{"formula": "zinc-blende cadmium selenide", "case": "+3% uniaxial strain parallel to [110]", "expt.": "unstrained CdSe (zincblende, F-43m): band gap 1.7 eV (300 K)", "xc": "HSE06", "theoretical direct band gap [eV]": 1.382, "strain energy per atom [meV atom⁻¹]": 3.634, "tension-positive uniaxial stress [GPa]": 1.357}
{"formula": "Zn3Se2Te", "sg": "Imm2", "case": "+3% biaxial strain in the (001) plane", "xc": "LC-ωPBE", "theoretical direct band gap [eV]": 6.435}
{"formula": "rhombohedral Sn₂Ge₂SSe₃", "sg": "R3m", "case": "-0.75% uniaxial strain parallel to [11-20]", "xc": "SCAN+rVV10", "theoretical direct band gap [eV]": 0.385}
{"formula": "HfSn3O8", "sg": "P-4m2", "case": "-1.5% uniaxial strain along [001]", "xc": "HSE06", "theoretical direct band gap [eV]": 4.295}
{"formula": "arsenopyrite-type FeAsTe", "case": "-1% uniaxial strain parallel to [010]", "xc": "HISS", "theoretical direct band gap [eV]": 1.807, "strain energy per atom [meV atom⁻¹]": 1.394, "tension-positive uniaxial stress [GPa]": -2.554}
{"formula": "germanium-III", "xc": "HSE06", "theoretical direct band gap [eV]": 0.964}
{"formula": "tetragonal Ga₂AlBN₄", "sg": "P-42m", "xc": "DSH", "theoretical direct band gap [eV]": 4.708}
{"formula": "tetragonal InGaAl₂P₄", "sg": "P-42m", "xc": "SCAN0", "theoretical direct band gap [eV]": 3.139}
{"formula": "Rb2PdAsP", "sg": "P21/m", "case": "-2.4% biaxial strain in the (001) plane", "xc": "r2SCAN", "theoretical direct band gap [eV]": 1.010}
{"formula": "monoclinic CdZn₃Se₂STe", "sg": "Cm", "xc": "LDA", "theoretical direct band gap [eV]": 0.761}
{"formula": "ferroelectric lithium niobate", "expt.": "smallest direct gap 3.9 eV (single crystal, 298 K, direct transition)", "xc": "HSE06", "theoretical direct band gap [eV]": 5.111}
{"formula": "rhombohedral Pb₂CdSnTe₄", "sg": "R3m", "xc": "PBE0+SOC", "theoretical direct band gap [eV]": 0.866}